Task: estimate the DFT-PBEsol result for Sr2CaTe3 (space group P-3m1, No. 164).
Answer: static dielectric constant κ 12